Simulation summary

At the harmonic transition-state theory on rev-vdW-DF2 level, the reaction SiH2Cl2* → SiHCl2* + H* on Si-terminated NbSi2(10-12) precovered with 7.8 CH3 per nm² (1.53 nm² cell) (remark: this method missed its lab check on clean surfaces' barriers; the surface itself rearranges; it may split as it lands; the layer rearranges into a higher form than its reference, and a lower one may exist; may include a further rebuilding of the surface; the barrier may be far too high, as the top wasn't joined to the reactant; no saddle, as the path falls straight to the products) shows a log10 of the forward rate coefficient in s⁻¹ at 200 °C of 3.8, a log10 of the forward rate coefficient in s⁻¹ at 300 °C of 5.0 and a log10 of the forward rate coefficient in s⁻¹ at 400 °C of 5.8.
At the r2SCAN+rVV10 level, polar orthorhombic (Pca21) HfO2 with Y on 6.25% of the cation sites and W on 3.12% of the cation sites (unstressed, one Hf29Y2WO64 SQS, uniform polarization inversion, SA-type oxygen displacement across the cation planes, Pbcm structure on the path) shows a volume per cation at the transition state of 32.60 Å^3 and a theoretical VBM–CBM gap (at the transition state) of 2.89 eV.
At the HISS level, the oxygen-vacancy–fluorine complex near the interface of m-HfO2(001) grown on a-SiO2 (at a depth of 0.8 Å in monoclinic HfO2 from interface 2) (remark: one site in one model; a lower state of another sort isn't counted; not checked against measurements) shows a binding energy (positive if bound) relative to a free F atom (Fermi level at the VBM of monoclinic HfO2) of 3.10 eV and a binding energy (positive if bound) relative to a free F atom (Fermi level at mid-gap of monoclinic HfO2) of 6.36 eV.
According to r2SCAN+rVV10//PBE0-D3(BJ), the gas-phase reaction CH2CHNCCH2 → CH2CNH + C2H2 (remark: the same calculation in ωB97M-V missed its lab check on main-group barriers) has an enthalpy of activation at 298 K for a single step of 335.3 kJ mol⁻¹.
At the r2SCAN on HSE06 geometries level, F substituting for O neighboring In substituting for Hf in monoclinic HfO2 [P2_1/c, monoclinic] (charge +1, spin 1/2, on the O site with 3 Hf at a mean 2.08 Å, about C1 symmetry, nucleus: In with 6 O at 2.09 to 2.31 Å and 1 F at 2.38 Å, part of the defect, 2.2 Å from the atom with the most spin) (remark: the isotropic part lacks core polarization) shows an isotropic hyperfine coupling constant a_iso for ¹¹⁵In of -89.1 MHz and a ¹¹⁵In anisotropic HF coupling A_aniso (A∥ = A_iso + 2A_aniso) of -1.52 MHz.
At the RPBE//r2SCAN+rVV10 level, the removal of one surface atom as H2O(g) on initially bare a-InGaZnO4 with 6.0 HCl adsorbed per nm² (1.16 nm² surface cell) (remark: not checked against measurements; a rebuilt layer, which a real surface needn't reach; an upper bound; one patch of a glass that a learned potential made) shows a removal energy at the easiest site found, with any ligands taken from the surface of 0.42 eV.
At the r2SCAN+rVV10 level, (Sc, H)-codoped HfO2 in the antipolar Pbca structure (6.25% cation and 3.12% anion substitution, respectively) (zero pressure, one Hf30Sc2O62H2 SQS) shows a cell volume normalised by the number of cation sites of 32.83 Å^3.
At the HSE06 on r2SCAN+rVV10 geometries level, Be-substituted polar orthorhombic HfO2 with Be on 3.12% of cation sites and 1.56% of the O sites vacant to compensate it (ε = 0% (biaxial), (111) film, Hf31BeO63 SQS supercell, uniform P reversal, oxygen moving across the cation planes via a Pbcm structure) shows a theoretical VBM–CBM gap (at the transition state) of 4.91 eV.
At the hybrid DFT (HSE06) level, near-interface H interstitial in HfO2/Ge(001) (1.2 Å into the Ge from interface 2, the lower (001) face of Ge against HfO2, bonded to 1 O at charge +1, bonded to 1 O at charge -1) (remark: one site in one model; includes a wider rearrangement of the stack; the H stays a proton, with its electrons on the stack's own atoms; its depth differs with its charge; this method missed its lab check; includes rebonding) shows a mass-weighted distortion ΔQ (+1/-1) of 26.0 amu^½ Å.
According to DFT-PBEsol, grain-boundary diffusion of O in the fcc Cu Σ5 (001) twist boundary (remark: the same calculation in r2SCAN missed its lab check) has a relative stability of substitutional O (energy above the lowest-energy O state there) of 0.41 eV and an interstitial oxygen energy relative to the most stable oxygen state there of 0.00 eV.
According to ωB97M-V/SMD//B3LYP-D4, the aqueous cleavage of the Si-C bond of SiF3-CH2Cl (a cluster model of a low-k film, as made or after a plasma) by F⁻ (3 further explicit waters, etchant at 1 mol/L, associative path) (remark: this method missed its lab check; no saddle was found, so a constrained structure stands in for it) has a Gibbs energy of activation Δ‡G for TS1 measured from the isolated reactants (formation of the Si-F bond, 25 °C) of 29.3 kJ mol⁻¹.
According to transition-state theory on r2SCAN+rVV10, the reaction Ge-H* + InMe3 → Ge-InMe2* + CH4 (ligand exchange on a hydrogen-ended surface) on Ge(111) whose outermost Ge atoms each hold one H (1.25 nm² surface cell) (remark: not checked against measurements) has a log10 of the reaction rate per free site in s⁻¹ from the gas at 1 Torr and 100 °C of -6.8, a log10 of the reaction rate per free site in s⁻¹ from the gas at 1 Torr and 200 °C of -5.4, a log10 of the reaction rate per free site in s⁻¹ from the gas at 1 Torr and 300 °C of -4.4, a log10 of the reaction rate per free site in s⁻¹ from the gas at 1 Torr and 400 °C of -3.7, a log10 of the rate coefficient in s⁻¹ for crossing the barrier out of the adsorbed state at 100 °C of 0.3 and a log10 of the rate coefficient in s⁻¹ for crossing the barrier out of the adsorbed state at 200 °C of 2.8.
At the rev-vdW-DF2 level, the reaction RhCp(CO)2* → Rh(cyclo[CCHCHCHCH])(CO)2* + H* on Rh(100) (remark: this method puts whole depositions too far uphill; an adsorbate's ring lies on the surface, and has nearly left its metal) shows an energy change of the surface reaction, each species adsorbed on its own of -0.58 eV.
At the DFT (r2SCAN) level, interstitial H in amorphous Ga-Sn oxide (Ga:Sn = 1:1) (charge -1, as a hydroxyl whose O is bonded to Ga at 1.87 Å, Ga at 2.03 Å, with the next O 1.9 Å from H) (remark: a learned potential made the glass; this method's wavenumbers just missed their lab check) shows a ν_O-H (harmonic) of 3452 1/cm, a r(O–H) of 0.980 angstrom and a H Bader charge of 0.63 e.
At the DFT (LDA) level, layered hexagonal (held flat) GaN with Gd on 33.3% of the cation sites (clamped to the wurtzite phase's (0001) plane at +2% biaxial strain, one quasi-random Ga32Gd16N48 cell) (remark: the same calculation in HSE06 missed its lab check; 4f levels left out) shows a theoretical VBM–CBM gap (counting any defect levels) of 1.23 eV.
According to LAK on r2SCAN+rVV10 geometries, HfS2 (P-3m1) with P on 5.56% of the S sites (1.7×10²¹ cm⁻³) (bulk layered structure, periodically repeated neutral impurities, r2SCAN+rVV10 lattice of the pure host, spin-orbit coupling not included) (remark: not checked against measurements) has a theoretical intrinsic band gap of the host material of 1.619 eV.
At the r2SCAN on HSE06 geometries level, Fe substituting for Ga neighboring S substituting for O in β-Ga2O3 [C2/m, monoclinic] (charge +2, spin 5/2, on the O site with 3 Ga at a mean 1.91 Å and the Ga site with 6 O at a mean 2.00 Å, about C1 symmetry, nucleus: Fe with 5 O at 1.94 to 2.10 Å and 1 S at 2.63 Å, part of the defect and with the most spin) (remark: transition-metal guests' couplings missed their lab check; the orbital term is left out, and may be large) shows an isotropic ⁵⁷Fe hyperfine coupling constant A_iso of -15.0 MHz and an iron-57 axial hyperfine constant (A∥ − A_iso)/2 of -0.23 MHz.
At the DFT (r2SCAN) level, Tc substituting for Zr in m-O2Zr (spin-polarized, total moment 1 μB at charge state -4 and 0 μB at charge state -5) (remark: one charge is never the lowest (negative U); this method missed its lab check) shows a transition level ε(5-/4-) measured from the VBM of 3.97 eV and a transition level ε(5-/4-) measured down from the CBM of 0.18 eV.
According to rev-vdW-DF2, the band of the rock of CH3 bonded to C (mixed with the antisymmetric N-C stretch of CH bonded to two C and N; the highest in wavenumber of 5 such; 2 modes per cell) at the reacting site after the step SiH3(NiPr2) → SiH3* + NiPr2* on bare (0001)-oriented Ru (cell area 1.0 nm²) (remark: such values missed their lab check in r2SCAN+rVV10; the product may have lower forms) has a harmonic vibrational frequency (intensity-weighted average) of 1138 1/cm.
At the HSE06-D3(BJ)//r2SCAN+rVV10 level, the reaction GeH3CH3(g) → GeH2CH3* + H* (dissociative adsorption) at neighbouring atoms of two dimers in one row (bare Si and bare Si) on 2×1-reconstructed clean Si(001) (2.36 nm² surface cell) (remark: r2SCAN+rVV10 missed its lab check on barriers) shows an activation barrier from the adsorbed state of 0.60 eV.
At the rev-vdW-DF2//r2SCAN+rVV10 level, the reaction 1/2 H2(g) → H(surface) on clean NbN(100) surface after uptake of 15.5 H atoms/nm² (0.78 nm² surface cell) (remark: not checked against measurements; a rebuilt layer, which a real surface needn't reach) shows an integral reaction energy at this coverage, averaged from zero coverage of -0.09 eV and an interval-averaged reaction energy (coverage from 10.3/nm² to the current coverage) of -0.16 eV.
According to G0W0@ωB97X-D3(BJ)//ωB97X-D3(BJ), gaseous ZrMe3 (name: trimethylzirconium) (remark: not checked against measurements) has a binding energy of the occupied level numbered 1 from the HOMO, degenerate sets counted once of 6.6 eV, a binding energy of the occupied level numbered 2 from the HOMO, degenerate sets counted once of 9.4 eV, a binding energy of the occupied level numbered 3 from the HOMO, degenerate sets counted once of 10.0 eV, a binding energy of the occupied level numbered 4 from the HOMO, degenerate sets counted once of 13.5 eV, a binding energy of the occupied level numbered 5 from the HOMO, degenerate sets counted once of 13.7 eV and a binding energy of the occupied level numbered 6 from the HOMO, degenerate sets counted once of 21.3 eV.
At the PBEsol on r2SCAN geometries level, an extra Ta atom in amorphous Si2N2O (mean over cells' lowest sites) (remark: not checked against measurements; a learned potential made the glass; the guest binds to a flaw of the glass in some cells; this method may prefer other sites) shows a transition level ε(2+/3+) measured from the VBM of 0.08 eV, a transition level ε(1+/2+) measured from the VBM of 0.52 eV and a transition level ε(0/1+) measured from the VBM of 1.67 eV.
At the HSE06 ΔSCF on r2SCAN geometries level, a Zn atom (neighbours O at 1.95, 2.02 and 2.05 Å; H at 1.62 Å; nearest metal Zn at 3.09 Å; 1.62 Å from the defect) at two interstitial H from a split H2 (charge 0; as one H on metal and a hydroxyl; the metals nearest to either H are Zn at 1.6 Å, Zn at 2.4 Å, Zn at 2.5 Å, In at 2.6 Å and In at 2.7 Å) in amorphous In-Zn oxide (In:Zn = 1:5) (remark: not checked against measurements; a learned potential made the glass; includes a lasting rearrangement of the glass) shows a Zn 2p core-level binding energy shift relative to the Zn average in the defect-free film of 0.12 eV.
At the DFT (r2SCAN) level, interstitial O in amorphous In-Ga-Zn oxide (In:Ga:Zn = 4:1:1) (at a site where it rests at charge 0 as a peroxide ion, with O bonded to In at 2.15 Å, In at 2.37 Å, and O bonded to In at 2.15 Å, In at 2.28 Å, In at 2.38 Å) (remark: a learned potential made the glass; not checked against measurements, and a related check on crystals missed; a single hole may be bound too weakly; one site in one model; includes a lasting rearrangement of the glass) shows a transition level ε(1-/0) measured down from the CBM of 0.52 eV, a transition level ε(1-/0) measured from the VBM of 0.61 eV and a transition level ε(2-/1-) measured from the VBM of 0.41 eV.
At the rev-vdW-DF2 on r2SCAN+rVV10 geometries level, the reaction Si-N + HBr → Si-Br + H-N of one molecule with one Si-N bond in amorphous SiOCN with 11% H (modelled as Si40O40N18C10H14) (mean over 3 typical bonds) (remark: the same calculation in r2SCAN+rVV10 missed its lab check on reaction energies; the glass is a bond-switching model; many such bonds gave no path; at some sites the attacked bond doesn't fully break) shows a net reaction energy E_rxn (reference: molecule in vacuum and empty glass matrix, negative values favorable) of 0.78 eV.
According to DFT (r2SCAN), an O atom (bonded to 1 In and 2 Ga; 3.09 Å from the defect) at an O vacancy (charge +2; the missing O was bonded to 2 In, 1 Ga and 1 Zn; nearest metals Ga at 2.1 Å, In at 2.3 Å, Zn at 2.6 Å, In at 3.1 Å and Zn at 3.3 Å) in amorphous multicomponent oxide with In, Ga and Zn cations in a mole ratio of 1:2:1 (remark: not checked against measurements; a learned potential made the glass; without the cell's charged background, about 0.2 eV higher per unit of positive charge; with the core hole its sign may differ) has an O 1s binding energy shift in the initial-state approximation, relative to the O mean in the pristine film of -0.46 eV and an initial-state O 1s core-level binding energy shift relative to the same atom in the defect-free structure of -0.03 eV.
At the hybrid DFT (HSE06) level, a V_N–H complex near the Al2O3/GaN(0001) interface (interface 2 (Al2O3 on N-polar GaN(000-1)), 6.2 Å into the GaN) (remark: one site in one model) shows a total spin magnetisation in charge state +1 of 1 μB, a H–Ga bond length, the shortest bond of the H atom, in charge state +1 of 1.751 angstrom, an atomic charge of H in the intrinsic atomic orbital basis, charge state +1 of -0.14 e and a maximum Hirshfeld spin moment on a single atom (Ga), charge state +1 of 0.23 μB.
According to r2SCAN+rVV10, the etch step Br2(g) → Br (on 1 O) + Br (on 2 In) (Br2 breaking its Br-Br bond) on bixbyite-structured In2O3 (111) surface without adsorbates (1.78 nm² surface cell) has a zero-point energy correction to the barrier relative to the adsorbed reactant of -0.01 eV, a ΔZPE (separated reactants → TS) of 0.00 eV, a ZPE correction to E_ads (before reaction) of 0.02 eV and a ZPE correction to the reaction energy (separated reactants → product) of 0.01 eV.
At the r2SCAN+rVV10 level, a gain peak (mostly the Si-O stretch of O bonded to Ge and Si) in the infrared difference spectrum (after less before, reacting groups only, field normal to the surface, 20 cm-1 line width) of the step Ge-O-H* + Hf(NMe2)4 → Ge-O-Hf(NMe2)3* + HNMe2 (earlier: GeCl4 binds at O-H and loses Cl as HCl, then H2O replaces the grafted group's Cl with OH, releasing HCl (three times)) on SiO2(101) (α-cristobalite, 4.9 single silanols/nm²) (cell area 1.6 nm²) (remark: not checked against measurements; the product may have lower forms) shows an IR intensity gain per cell, expressed as a single line of equal peak height of 170 km/mol.
At the PBEsol on r2SCAN geometries level, Re impurity in orthorhombic Mo2C (molybdenum carbide) [Pbcn, orthorhombic] (rich limits from the elemental reference phases or the onset of spontaneous vacancy formation, neglecting secondary compound phases) (remark: not checked against measurements) shows an activation energy for interstitial diffusion at equilibrium under Mo-rich conditions, referenced to the most stable site of 6.32 eV and an activation energy for interstitial diffusion at equilibrium under C-rich conditions, referenced to the most stable site of 6.62 eV.
According to RPBE on r2SCAN geometries, Fe in an interstitial position in hexagonal WC (tungsten carbide) [P-6m2, hexagonal] (remark: not checked against measurements) has a Fe defect formation energy (reference: elemental bulk Fe) of 6.00 eV.